First-principles data

Compound	Symmetry	Case	Method	Remark	Result
baddeleyite-type HfO2	-	(Ca_Hf–N_O) defect complex, minimum-energy configuration at every charge state	r2SCAN	the supercell may bias an open shell's anisotropy; not checked against measurements	slope of the formation energy with tensile biaxial strain in the (001) plane (charge +2, Fermi level at the valence band top) -206 meV/%; slope of the formation energy with tensile strain under uniaxial stress along [100] (charge +2, Fermi level at the valence band top) -48 meV/%
rutile GeO2	No. 136	(Al_Ge–Ga_Ge) defect complex, minimum-energy configuration at every charge state	DD-r2SCAN	the supercell may bias an open shell's anisotropy; not checked against measurements	slope of the formation energy with tensile biaxial strain in the (001) plane (charge -1, Fermi level at the valence band top) -69 meV/%; slope of the formation energy with tensile strain under uniaxial stress along [100] (charge -1, Fermi level at the valence band top) -18 meV/%
zinc-blende GaSb	No. 216	(Ga_Sb–Ga_Sb) defect complex, minimum-energy configuration at every charge state	HSE06	the pair may not be bound; not checked against measurements	slope of the formation energy with tensile biaxial strain in the (001) plane (charge -3, Fermi level at the valence band top, minimum over orientations) 32 meV/%; slope of the formation energy with tensile biaxial strain in the (001) plane (charge -3, Fermi level at the valence band top, maximum over orientations) 82 meV/%; slope of the formation energy with tensile strain under uniaxial stress along [110] (charge -3, Fermi level at the valence band top, minimum over orientations) 7 meV/%; slope of the formation energy with tensile strain under uniaxial stress along [110] (charge -3, Fermi level at the valence band top, maximum over orientations) 73 meV/%
α-quartz SiO2	P3221	S on O's site next to S on O's site, in its lowest form at each charge	DD-r2SCAN	the supercell may bias an open shell's anisotropy; not checked against measurements	slope of the formation energy with tensile biaxial strain in the (001) plane (charge +1, Fermi level at the valence band top) -128 meV/%; slope of the formation energy with tensile strain under uniaxial stress along [100] (charge +1, Fermi level at the valence band top, minimum over orientations) -57 meV/%; slope of the formation energy with tensile strain under uniaxial stress along [100] (charge +1, Fermi level at the valence band top, maximum over orientations) -50 meV/%
alpha-Al2O3	-	(Hf_Al–La_Al) defect complex, minimum-energy configuration at every charge state	DD-r2SCAN	the supercell may bias an open shell's anisotropy; not checked against measurements	slope of the formation energy with tensile biaxial strain in the (001) plane (charge 0) -1075 meV/%; slope of the formation energy with tensile strain under uniaxial stress along [100] (charge 0) -379 meV/%
ZrSiO4	I41/amd	P on Si's site next to a vacancy of Si, in its lowest form at each charge	DD-r2SCAN	the supercell may bias an open shell's anisotropy; not checked against measurements	slope of the formation energy with tensile biaxial strain in the (001) plane (charge 0) -116 meV/%; slope of the formation energy with tensile strain under uniaxial stress along [100] (charge 0, minimum over orientations) -110 meV/%; slope of the formation energy with tensile strain under uniaxial stress along [100] (charge 0, maximum over orientations) -1 meV/%
ordered Hf0.5Zr0.5O2	No. 7	(N_O–W_Hf) defect complex, ordered alloy, lowest-energy configuration for each charge state	HSE06	the supercell may bias an open shell's anisotropy; not checked against measurements	slope of the formation energy with tensile biaxial strain in the (001) plane (charge 0) -39 meV/%; slope of the formation energy with tensile strain under uniaxial stress along [100] (charge 0) -57 meV/%